ordered Sr0.75Ca0.25Se (space group Pm-3m, No. 221), sheared by +1.12% between the [110] and [001] axes by LDA -> theoretical band gap 2.1 eV
K2Li2TiSe4 (space group C222) by LDA -> theoretical band gap 1.7 eV